At the the study of a defect in HSE06 (with r2SCAN's lattice and size correction) level, F on O's site in wollastonite (CaSiO3) (P-1) shows a defect's acceptor level by HSE06, above the valence-band top of 5.02 eV, a defect's deepest level by HSE06, from the nearer band edge of 1.66 eV and a dopant donor level below the conduction-band bottom, by HSE06 of 1.66 eV.

According to the study of a defect in HSE06 (with r2SCAN's lattice and size correction), substitutional nickel on the titanium site in SnTiO$_4$ (Cmmm) has a defect's acceptor level by HSE06, above the valence-band top of 0.80 eV.

According to the study of a defect in HSE06 (with r2SCAN's lattice and size correction), substitutional chromium on the germanium site in ordered Mg$_{0.5}$Cd$_{0.5}$GeP$_2$ (I$\bar{4}$) has a defect's acceptor level by HSE06, above the valence-band top of 1.04 eV and a defect's deepest level by HSE06, from the nearer band edge of 1.04 eV.

At the the study of a defect in HSE06 (with r2SCAN's lattice and size correction) level, Zr on Sc's site in cubic Sc2O3 (Ia-3) shows a defect's acceptor level by HSE06, above the valence-band top of 5.27 eV, a defect's deepest level by HSE06, from the nearer band edge of 0.62 eV and a dopant donor level below the conduction-band bottom, by HSE06 of 0.62 eV.

According to the study of a defect in HSE06 (with r2SCAN+rVV10's lattice and size correction), substitutional manganese on the aluminum site in AlGaSe$_3$ (Cc) has a defect's acceptor level by HSE06, above the valence-band top of 0.63 eV and a defect's deepest level by HSE06, from the nearer band edge of 0.63 eV.

At the the study of a defect in HSE06 (with r2SCAN+rVV10's lattice and size correction) level, hydrogen in an interstitial position in baddeleyite-type TaON shows a defect's acceptor level by HSE06, above the valence-band top of 2.88 eV, a defect's deepest level by HSE06, from the nearer band edge of 0.26 eV, an interstitial hydrogen's donor level below the conduction-band bottom, by HSE06 of 0.26 eV and a formation energy of interstitial H⁺ at the valence-band top, from H2 gas, by HSE06 of -0.77 eV.

According to the study of a defect in HSE06 (in r2SCAN+rVV10's lattice), substitutional manganese on the aluminum site in ordered AlSb$_{0.25}$As$_{0.75}$ (P$\bar{4}$3m) has a defect's acceptor level by HSE06, above the valence-band top of 0.47 eV and a defect's deepest level by HSE06, from the nearer band edge of 0.47 eV.

At the the study of a defect in HSE06 (with r2SCAN+rVV10's lattice and size correction) level, Fe on Zn's site in ZnBeTe2 (P-4m2) shows a defect's acceptor level by HSE06, above the valence-band top of 1.82 eV and a defect's deepest level by HSE06, from the nearer band edge of 0.69 eV.